DFT results

Experiment gives unstrained As (grey, R-3m) a density of 5.78 g/cm³ (293 K). r2SCAN+D3(BJ) gives gray As (space group R-3m) (-3% [11-20] uniaxial strain) a density of 5.702 g/cm³, a mean nearest-neighbour distance of 2.487 Å and a d_min(As–first shell) of 2.487 Å. r2SCAN+D3(BJ) gives SnTi3S8 (space group C2/m) a ΔE_f of -1.29 eV atom⁻¹. r2SCAN+D4 gives RbCd2BO3Br2 (space group R32) a calculated VBM–CBM gap of 3.03 eV. rigid-ion Morse (force field) gives ZrGeO4 (space group Cmmm) (-1.5% biaxial strain parallel to (001)) a strain-induced change in total energy of 8.250 meV/atom and a ⟨σ_∥⟩ (tension positive) of -8.115 GPa. r²SCAN predicts that InBiO4 (space group Cmcm) has a frequency of the lowest Γ-point optical mode (negative values denote imaginary frequencies) of 56.99 1/cm. GGA-PBEsol predicts that MgIn2PbCl6 (space group R3) has a frequency of the lowest Γ-point optical mode (negative values denote imaginary frequencies) of 38.33 1/cm, an ε_∞ (isotropic average) of 4.160, a direction-averaged n(0) of 2.040 and a linear birefringence (e-ray index minus o-ray index) of -0.045. PET-OMat-S (machine-learned potential) gives Ta4SiC2As (space group P-6m2) a V/N of 14.1 Å³ per atom. r²SCAN gives CaGaN (space group P4/mmm) a density of electronic states g(E) within roughly 0.2 eV on either side of the Fermi level of 0.283 states/eV per atom, a mean Fermi speed of 7.141 10⁵ m/s, a direction-averaged Drude plasma frequency of 5.008 eV, an intraband plasma frequency ω_p (E ∥ ab) of 4.551 eV, an intraband plasma energy for polarisation parallel to the c axis of 5.815 eV and a (ρλ)_avg over directions of 15.45 10⁻¹⁶ Ω m². PET-MAD-S 1.6 (machine-learned potential) gives Mg5PdAl (space group P4/mmm) a Voigt–Reuss–Hill shear modulus of 26.80 GPa, a Hill-averaged Young's modulus of 68.34 GPa, an elastic stiffness constant C11 of 86.55 GPa, an elastic stiffness constant C12 of 28.72 GPa, an elastic stiffness constant C13 of 39.78 GPa and an elastic stiffness constant C33 of 67.03 GPa. PET-OMat-S (machine-learned potential) gives CdZn3Se2Te2 (space group R3m) (+0.75% uniaxial strain along [11-20]) a strain-induced change in total energy of 0.254 meV/atom and a σ (uniaxial, tension positive) of 0.386 GPa. LDA gives TiCoSi (space group P4/nmm) (at 10 GPa) a V/N of 12.1 Å³ per atom. GGA-PBEsol predicts that RhIr2Mg3 (space group P4/mmm) has a ΔE_f of -0.24 eV atom⁻¹. GGA-PBEsol predicts that GaAl3N3As (space group P3m1) (-1.6% biaxial strain parallel to (0001)) has a frequency of the lowest Γ-point optical mode (negative values denote imaginary frequencies) of 54.36 1/cm. DD-r2SCANH predicts that Li4HF3 (space group Pm-3m) (shear strain of +0.75% between the [110] and [001] directions) has a calculated lowest direct bandgap of 11.49 eV. LDA predicts that Cu2ZnSiS2Se2 (space group Fmm2) has a frequency of the lowest Γ-point optical mode (negative values denote imaginary frequencies) of 72.86 1/cm. SevenNet-l3i5+D3(BJ) (machine-learned potential) gives BaTiNb2O8 (space group C2/m) a K_0 of 37 GPa. r²SCAN predicts that cubic Li3Sb (shear strain of +1.2% between the [110] and [001] directions) has a strain-induced change in total energy of 0.398 meV/atom and a σ_shear of 0.607 GPa. SOGGA11 gives Fe2InPb (space group Imm2) a total magnetic moment per atom of 1.00 μB/atom. HSE predicts that Ti2Rh (space group I4/mmm) (-1% biaxial strain parallel to (100)) (remark: without LO-TO splitting) has a top zone-centre optical mode of 381 1/cm. As measured, unstrained CaTiO3 (perovskite) has a band gap of 3.5 eV (approximate value). LDA (VWN) gives CaTiO3 (space group R-3) (at the lattice parameters of CaZrO3) a calculated VBM–CBM gap of 3.38 eV. GGA-PBEsol gives Ge3PO4F3 (space group P1) a frequency of the lowest Γ-point optical mode (negative values denote imaginary frequencies) of 49.65 1/cm, an ε_∞ (isotropic average) of 3.082 and a direction-averaged n(0) of 1.756. PET-OMat-S+D3(BJ) (machine-learned potential) gives Bi4Sb2S3 (space group P-3m1) (+0.75% biaxial strain in the (0001) plane) a frequency of the lowest Γ-point optical mode (negative values denote imaginary frequencies) of 22.73 1/cm. PBEsol+SOC gives MnRh2Ga (space group Fm-3m) a density of electronic states g(E) within roughly 0.2 eV on either side of the Fermi level of 0.627 states/eV per atom, a largest local magnetic moment (spin contribution) of 3.414 μ_B and a maximum absolute local orbital moment of 0.033 μ_B. GGA-PBEsol gives Ca2LaTaO6 (space group C2/m) (shear strain of +2.25% between the [100] and [010] directions) a frequency of the lowest Γ-point optical mode (negative values denote imaginary frequencies) of -38.22 1/cm, an ε_∞ (isotropic average) of 4.512 and a direction-averaged n(0) of 2.124.